Compound  Space group  Case  Theory  Remark  Result
anatase TiO2 co-doped with 2 Y on Ti and 2 F on O sites per 8 formula units  -  lowest-energy configuration in the search, zero-stress geometry, symmetry P-1, a ≤ b along the parent anatase axes, single-domain crystal at constant strain, 0 K  PBEsol  the same calculation in r2SCAN+rVV10 missed its lab check; the anatase cell is partly reconstructed  mean static permittivity 42.6; static permittivity along a 36.0; static permittivity along b 63.9; static permittivity along c 28.0
substrate-free HfO2 film with a thickness of 8 cation layers, cut parallel to the (011) plane of the polar Pca21 crystal  -  polar axis: c, cell area: 37 Å², adsorbed H2O: 2 per face, H⁺ moved from positive to negative face: 1  one-shot HSE06 on r2SCAN+rVV10 orbitals and geometries  this method missed its lab check; sensitive to the arrangement of H; the k-mesh can miss a band edge  ionisation energy (from the bulk band edge, polarization's positive face) 8.20 eV; ionisation energy (from the bulk band edge, polarization's negative face) 6.83 eV
α-Ga2O3  R-3c  Na on Ga's site  HSE06  -  distance from the Na atom to its nearest neighbour, O (charge +4) 2.04 Å; displacement of the Na atom from the lattice site (charge +4) 0.49 Å; distance from the Na atom to its nearest neighbour, O (charge +2) 2.04 Å; displacement of the Na atom from the lattice site (charge +2) 0.23 Å; distance from the Na atom to its nearest neighbour, O (charge +1) 2.07 Å; displacement of the Na atom from the lattice site (charge +1) 0.36 Å
methylated a-SiO2 (SiOCH model) with 2.8 Si-CH3 and 1.4 OH per nm²  -  reaction O-H* + Ru(EtCp)2 → O-Ru(EtCp)* + EtCpH (Ru(EtCp)2 = bis(ethylcyclopentadienyl)ruthenium) at a full inhibitor layer of butanoic acid (bound by nPrCOOH + OH* → C4H7O2* + H2O; 0.7 per nm²), lateral cell area: 1.45 nm²  rev-vdW-DF2//r2SCAN+rVV10  not checked against measurements; one patch of a glass that a learned potential made; the slab may have a lower form  transition-state energy (relative to the separated reactants) 1.79 eV; activation barrier (from the adsorbed state) 2.40 eV; shift of the transition-state energy by the inhibitor (inhibited less uninhibited surface, each at its best site) 0.58 eV; reaction energy (from the separated reactants to the adsorbed products) 1.03 eV; reaction energy (from the separated reactants to the separated products) 2.51 eV
bare Ru(0001) slab  -  reaction [C2H3O2]* + HfCp2Cl2 → Cl* + [C2H3O2]Hf(C5H5)2Cl* (HfCp2Cl2 = dichlorobis(cyclopentadienyl)hafnium) at a full inhibitor layer of acetic acid (bound by AcOH → C2H3O2* + ½ H2; 7.6 per nm²), less one molecule per cell,, 1.57 nm² slab cell, gas phase at 10 Pa  transition-state theory on r2SCAN+rVV10  not checked against measurements; from a constrained structure, not a true saddle; with estimated vibrations  log10 of the net rate per site in s⁻¹, ignoring competing reactions (150 °C) -18.5; log10 of the net rate per site in s⁻¹, ignoring competing reactions (250 °C) -15.4; log10 of the net rate per site in s⁻¹, ignoring competing reactions (350 °C) -13.3
gas-phase dissociative electron attachment e⁻ + GeH2(NMe2) → GeH2⁻ + NMe2  -  -  CCSD(T)//ωB97X-D3(BJ)  not checked against measurements  thermochemical threshold energy at 0 K 1.07 eV
NiAl  Pm-3m  S migration by the interstitial mechanism, under 1 bar of S2, as if the solution stayed dilute and no compound formed  RPBE + harmonic transition-state theory on rescaled r2SCAN geometries and vibrations  not checked against measurements; the small cell strains the saddle, raising its energy  log10 of the permeability in atoms/(m s) (100 °C) -33.3; log10 of the permeability in atoms/(m s) (400 °C) -10.6; log10 of the permeability in atoms/(m s) (800 °C) -0.1
pristine NiSi(010) in the Pnma setting with b as the smallest lattice parameter  -  Mo atom (in Cl3MoO; bonded to O and 3 Cl, and to Si of the surface) of reacted MoOCl4 (split into Cl3MoO (on Ni and Si) and Cl (on Si)), θ = 0.89 nm⁻²  RPBE ΔSCF on r2SCAN+rVV10 geometries  its lab check passed, but had no case like this; the thin slab distorts; the surface is metastable, as it has a lower form; its calibration, in a metal, may not carry over; other products may be lower; less sure for a transition metal in a compound  core-level Mo 3d5/2 binding energy (from the Fermi level, calibrated to one measured line) 228.48 eV
Ta(cyclo[CCHCHCHCH]) adsorbed on Al-terminated Al3Ta(110)  -  -  RPBE//rev-vdW-DF2  the same calculation in rev-vdW-DF2 missed its lab check  formation energy (against Ta(s), CH4(g) and H2(g)) 6.87 eV
4H-SiC  P63mc  H–N defect pair (H_i–N_C), 4H polytype, charge 0, Cs symmetry, local vibrational mode: the 2nd highest of 4  r2SCAN  -  isotope shift of the harmonic wavenumber (D in place of the defect's H) -412.9 cm-1; harmonic H/D wavenumber ratio (D in place of the defect's H) 1.373; isotope shift of the harmonic wavenumber (¹⁵N in place of ¹⁴N at the defect's N) -1.7 cm-1
the reaction SiO* → O* + Si* on Mo(110) precovered with 10.7 O per nm²  -  1.12 nm² cell  RPBE//rev-vdW-DF2  the layer has a lower arrangement that the search missed; the saddle has no imaginary mode on a rigid slab; the layer rearranges into a higher form than its reference, and a lower one may exist; any barrier to entering the layer is left out  energy of the transition state relative to the gas-phase reactant -1.15 eV
InGaZnO4 (amorphous)  -  O atom (bonded to 1 Ga and 3 Zn; 3.77 Å from the defect) at an O vacancy (charge 0; the missing O was bonded to 2 In, 1 Ga and 1 Zn; nearest metals In at 1.8 Å, Zn at 1.9 Å, Ga at 2.2 Å, In at 2.7 Å and Zn at 3.2 Å)  r2SCAN  not checked against measurements; a learned potential made the glass; with the core hole its sign may differ  initial-state O 1s binding-energy shift (relative to its element's mean in the defect-free film) 0.17 eV; initial-state O 1s binding-energy shift (relative to the same atom without the defect) -0.01 eV
amorphous Al2O3 with 7.2 OH per nm²  -  reaction C6H5S* + H* → PhSH at a full inhibitor layer of benzenethiol (bound by PhSH + OH* → C6H5S* + H2O; 2.7 per nm²), 1.11 nm² cell  rev-vdW-DF2//r2SCAN+rVV10  r2SCAN+rVV10 missed its lab check on layers' densities and losses; one patch of a glass that a learned potential made; the reference surface relaxed to a lower form; the slab has a lower form  activation barrier 0.26 eV; reaction energy (to the adsorbed products) -0.17 eV
dissociative electron attachment to gas-phase TiF2Cl2 yielding Cl⁻ and TiF2Cl  -  -  CCSD(T)//ωB97X-D3(BJ)  not checked against measurements; some of this molecule's thresholds have a large triples correction  thermochemical threshold energy at 0 K 0.47 eV
gas-phase reaction ZrF(NMe2)3 → Zr(NMe2)3 + F  -  -  PBE0-D3(BJ)  not checked against measurements  bond dissociation enthalpy at 298 K 643.1 kJ/mol; reaction entropy at 298 K and 1 bar 132 J/(mol K)
a-In–Ga–Zn–O with cation ratio In:Ga:Zn = 1:3:2  -  O atom (of those within 4 Å) whose 1s level changes most at an O vacancy (charge 0)  HSE06 ΔSCF on r2SCAN geometries  not checked against measurements; a learned potential made the glass  core-level O 1s binding-energy shift (relative to its element's mean in the defect-free film, mean over 18 sites) 0.22 eV; core-level O 1s binding-energy shift (relative to its element's mean in the defect-free film, lowest of 18 sites) -0.63 eV; core-level O 1s binding-energy shift (relative to its element's mean in the defect-free film, highest of 18 sites) 0.94 eV; scatter (1σ) of the core-level O 1s binding-energy shift (over 18 sites) 0.47 eV; core-level O 1s binding-energy shift (relative to its element's mean in the defect-free film, mean over the 4 sites where it's bonded to 2 Ga and 1 Zn) 0.22 eV; core-level O 1s binding-energy shift (relative to its element's mean in the defect-free film, mean over the 3 sites where it's bonded to 1 Ga and 3 Zn) -0.31 eV
HCl adsorbed on Co/Si-terminated CoSi2(110)  -  -  detailed balance with unit sticking on optB88-vdW//rev-vdW-DF2  the same calculation in rev-vdW-DF2 missed its lab check on binding energies  log10 of the desorption rate constant in s⁻¹ (200 °C) 11.3; log10 of the desorption rate constant in s⁻¹ (300 °C) 11.7; log10 of the desorption rate constant in s⁻¹ (400 °C) 12.0
SiH3OC(CH3)(CHC(CH3)(O)) adsorbed on Cu(111)  -  -  detailed balance with unit sticking on optB88-vdW//rev-vdW-DF2  the same calculation in rev-vdW-DF2 missed its lab check on binding energies; a lower, chelated state may have been missed; some starts fell apart, so it may be short-lived  log10 of the desorption rate constant in s⁻¹ (200 °C) 9.7; log10 of the desorption rate constant in s⁻¹ (300 °C) 11.1; log10 of the desorption rate constant in s⁻¹ (400 °C) 11.9
an O vacancy with added 2 H near the interface of amorphous Al2O3 on amorphous InGaZn4O7  -  0.2 Å into the amorphous InGaZn4O7 from interface 2  r2SCAN  one site in one model; a metastable level in HSE06; includes a wider rearrangement of the stack; the same calculation in HSE06 missed its lab check  transition level above valence band of amorphous InGaZn4O7 (+1/0) 1.28 eV
diamond cubic Si  Fd-3m  B on Si's site next to interstitial Cr, charge +1, spin 2, about Cs symmetry, nucleus: B with 4 Si at 2.09 to 2.19 Å and 1 Cr at 2.23 Å, part of the defect, 2.23 Å from the atom with the most spin  PBEsol on HSE06 geometries  -  isotropic ¹¹B hyperfine coupling a -4.46 MHz; axial ¹¹B hyperfine coupling b (A∥ = a + 2b) -0.97 MHz; quadrupole coupling eQVzz/h of ¹¹B -0.82 MHz; net spin on the atom (in its Voronoi cell) 0.056 electrons
TiAl  P4/mmm  C interstitial defect, C at the most stable site, with 2 Al and 4 Ti neighbors, relative to diamond  r2SCAN+rVV10 on rescaled r2SCAN geometries  not checked against measurements; run without spin, though r2SCAN would give the crystal moments  solution energy (without zero-point energy) -0.77 eV
Zn in place of one Co atom 0.2 Å below the Al/Co-terminated CoAl(110) surface  -  -  RPBE on rescaled rev-vdW-DF2 geometries  the same calculation in rev-vdW-DF2 missed its lab check on pure metals  substitution energy (Zn taken from solid Zn, Co returned to ferromagnetic solid Co) -0.09 eV; segregation energy (from the like site 4.1 Å deep, negative if this site is favored) -1.74 eV
C at the coincidence interface of Ru(0001) with N-terminated TiN(111)  -  one solute atom per 1.01 nm², matched at 16:13 surface cells, rotated by 13.9°, TiN strained by 0.3% and 0.3%  r2SCAN  this method missed its lab check; an idealized interface, with no sites tried inside the TiN  Rice-Wang change in the work of separation per solute atom (negative if embrittling) (solute on the Ru fracture surface) -1.40 eV; change in the work of separation per area (solute on the Ru fracture surface) -0.22 J/m²
gas-phase dissociation SnH2(NMe3)⁺ → SnH2⁺ (as loosely held pieces) + NMe3  -  -  ωB97M-V//ωB97X-D3(BJ)  not checked against measurements  dissociation energy at 0 K 1.75 eV
amorphous In-Ga-Zn oxide (In:Ga:Zn = 3:1:1)  -  O atom (bonded to 2 In and 1 Ga at 1.90 to 2.13 Å), defect-free, quenched sample 2  r2SCAN with semicore states  such values missed their lab check; a learned potential made the glass  quadrupole coupling C_Q of ¹⁷O 5.85 MHz
oxygen vacancy with incorporated nitrogen near the interface between amorphous HfO2 and the amorphous InGaZn4O7 beneath it  -  a-InGaZn4O7 side of interface 1, d = 2.7 Å  HISS  one site in one model; a metastable level in HSE06; the same calculation in HSE06 missed its lab check  transition level above valence band of amorphous InGaZn4O7 (+1/0) 1.81 eV
TiC  Fm-3m  randomly distributed substitutional Cl on C sites, 2.9 defects per 100 lattice sites, i.e. 6% of the C sublattice, static lattice, directionally averaged  r2SCAN + Kubo-Greenwood on PBEsol geometries  not checked against measurements; the extrapolation to zero broadening is over 20% unsure  residual resistivity 58.2 μΩ cm; residual resistivity per defect concentration 20 μΩ cm per % of sites
Ni3Sn-type MoRh3  -  at the r2SCAN equilibrium geometry  HSE06 + Boltzmann transport with a constant relaxation time  the same calculation in r2SCAN missed its lab check on Hall coefficients for a constant mean free path  ordinary weak-field Hall coefficient at 295 K (negative if electron-like) (field along a) 3.12 ×10⁻¹⁰ m³/C; ordinary weak-field Hall coefficient at 295 K (negative if electron-like) (field along c) 7.45 ×10⁻¹⁰ m³/C; ordinary weak-field Hall coefficient at 295 K (negative if electron-like) (averaged over directions) 4.57 ×10⁻¹⁰ m³/C
Ge  -  Fe interstitial defect, most stable geometry for each charge state  DD-r2SCAN  -  lowest principal value of the elastic dipole (positive if it expands the crystal) (charge +1, Fermi level at the valence band top) 3.9 eV; middle principal value of the elastic dipole (positive if it expands the crystal) (charge +1, Fermi level at the valence band top) 3.9 eV; highest principal value of the elastic dipole (positive if it expands the crystal) (charge +1, Fermi level at the valence band top) 5.1 eV